{"formula": "the transition state of the gas-phase ligand exchange WOF4 + SiH3N(CH3)2 → WO(N(CH3)2)F3 + SiH3F", "case": "singlet path", "xc": "ωB97X-V", "bond-breaking W···F distance [Å]": 2.20, "Mayer bond order of the breaking W–F bond": 0.30, "bond-breaking Si···N distance [Å]": 2.07, "Mayer bond order of the breaking Si–N bond": 0.56, "distance between the W and N atoms of the bond being made [Å]": 2.12, "forming-bond W-N Mayer BO": 0.69}